Calculated properties

[r2SCAN] Ti2Pt, thin film exposing the (100) face, about 8 Å thick, with Ag for the outermost Pt: density of states within about 0.2 eV of the Fermi level = 1.186 states/eV per atom
[HSE06] Ta4Nb5 in No. 164, (10-10) surface plane, 4.0 Å film: density of states within about 0.2 eV of the Fermi level = 1.011 states/eV per atom
[PBEsol] ScFe4P2 in No. 136, (001) surface plane, 8.8 Å film: density of states within about 0.2 eV of the Fermi level = 0.767 states/eV per atom, spin polarisation near the Fermi level = -6.66 %, largest spin moment on one atom = 2.073 μB
[PBEsol] Cr2GaN in R3m: density of states within about 0.2 eV of the Fermi level = 0.948 states/eV per atom, mean Fermi velocity = 2.369 10⁵ m/s, spin polarisation near the Fermi level = 9.00 %, shear modulus (Hill average) = 79.08 GPa, Young's modulus (Hill average) = 208.9 GPa, elastic constant C11 = 271.3 GPa
[r2SCAN] PdRhSe3 in No. 148, (10-10) surface plane, 7.3 Å film: density of states within about 0.2 eV of the Fermi level = 0.533 states/eV per atom
[WC] CaCu2Si in No. 194, (10-10) surface plane, 10.5 Å film (remark: doubtful): density of states within about 0.2 eV of the Fermi level = 0.457 states/eV per atom
[LDA] Y2BiTe in No. 166: density of states within about 0.2 eV of the Fermi level = 0.449 states/eV per atom, mean Fermi velocity = 6.080 10⁵ m/s
[HSE06] VMo2 in I4/mmm, (001) surface, 13.8 Å film: density of states within about 0.2 eV of the Fermi level = 0.850 states/eV per atom
[PBEsol] IrGa2O6 in No. 58, (001) surface plane, 12.5 Å film: density of states within about 0.2 eV of the Fermi level = 0.515 states/eV per atom
[PBEsol] Ba5Sr4Mg in P4/mmm, (110) surface, 12.3 Å film (remark: doubtful): density of states within about 0.2 eV of the Fermi level = 1.480 states/eV per atom
[r2SCAN+SOC] Mg3Ir2PtIn3 in No. 189, (10-10) surface plane, 13.2 Å film: density of states within about 0.2 eV of the Fermi level = 0.398 states/eV per atom
[HSE06] Hf3In4 in P4/mbm, (100) surface, 15.2 Å film: density of states within about 0.2 eV of the Fermi level = 0.723 states/eV per atom
[HSE06] Zr2Co2Al in No. 127, (100) surface plane, 6.9 Å film: density of states within about 0.2 eV of the Fermi level = 0.509 states/eV per atom
[HSE06] Mg2Au4AgAl in No. 166, (11-20) surface plane, 9.1 Å film: density of states within about 0.2 eV of the Fermi level = 0.268 states/eV per atom
[LDA] PdAg4Sn, thin film exposing the (100) face, about 9 Å thick (on the ordered crystal's own axes), with Au for the outermost Ag (remark: doubtful): density of states within about 0.2 eV of the Fermi level = 0.264 states/eV per atom
[TM] Co4Ni in No. 71, (010) surface plane, 7.0 Å film: density of states within about 0.2 eV of the Fermi level = 1.009 states/eV per atom, spin polarisation near the Fermi level = -69.51 %, largest spin moment on one atom = 1.875 μB
[LDA] MgYScAl in F-43m: density of states within about 0.2 eV of the Fermi level = 0.671 states/eV per atom, mean Fermi velocity = 3.043 10⁵ m/s
[PBEsol] YNbN2 in P63/mmc, (11-20) surface, 6.3 Å film: density of states within about 0.2 eV of the Fermi level = 0.518 states/eV per atom
[r2SCAN] ScNi3Ga2 in No. 194, (10-10) surface plane, 10.5 Å film: density of states within about 0.2 eV of the Fermi level = 0.605 states/eV per atom
[LDA] SrAgAl2Si in No. 44, (100) surface plane, 6.3 Å film (remark: doubtful): density of states within about 0.2 eV of the Fermi level = 0.622 states/eV per atom
[r2SCAN+D3(BJ)] CaMgCu in No. 129: density of states within about 0.2 eV of the Fermi level = 0.566 states/eV per atom
[HSE06] CaAuSb in No. 186: density of states within about 0.2 eV of the Fermi level = 0.010 states/eV per atom
[r2SCAN+D3(BJ)] Nb4ZnSnC2 in No. 187, (11-20) surface plane, 7.9 Å film: density of states within about 0.2 eV of the Fermi level = 0.603 states/eV per atom
[PBEsol] SrNi4P2 in No. 65, (100) surface plane, 9.7 Å film: density of states within about 0.2 eV of the Fermi level = 0.774 states/eV per atom
[r2SCAN+rVV10] Ti5NiGa4 in No. 123, (101) surface plane, 11.0 Å film (remark: doubtful): density of states within about 0.2 eV of the Fermi level = 0.648 states/eV per atom, spin polarisation near the Fermi level = 8.09 %, largest spin moment on one atom = 1.417 μB
[r2SCAN+SOC] Pt2AgZn2 in No. 127, (101) surface plane, 10.5 Å film: density of states within about 0.2 eV of the Fermi level = 0.334 states/eV per atom
[LDA] WMnFeAl in F-43m: density of states within about 0.2 eV of the Fermi level = 0.263 states/eV per atom, mean Fermi velocity = 2.168 10⁵ m/s
[LDA] Ta3Ni2 in No. 139, (110) surface plane, 4.5 Å film: density of states within about 0.2 eV of the Fermi level = 1.232 states/eV per atom
[r2SCAN] Ir2AuSi2 in No. 139, (101) surface plane, 6.9 Å film: density of states within about 0.2 eV of the Fermi level = 0.379 states/eV per atom
[r2SCAN] FeCo4Ni2 in No. 160, (11-20) surface plane, 3.7 Å film: density of states within about 0.2 eV of the Fermi level = 0.794 states/eV per atom, spin polarisation near the Fermi level = -69.40 %, largest spin moment on one atom = 3.230 μB
[r2SCAN] VRu, (110) film, about 8 Å thick, with Mn for the outermost Ru (remark: doubtful): density of states within about 0.2 eV of the Fermi level = 0.779 states/eV per atom, spin polarisation near the Fermi level = -50.22 %, largest spin moment on one atom = 2.919 μB
[PBEsol] MnFePtNi3 in No. 99, (110) surface plane, 5.6 Å film: density of states within about 0.2 eV of the Fermi level = 1.250 states/eV per atom, spin polarisation near the Fermi level = -27.60 %, largest spin moment on one atom = 3.800 μB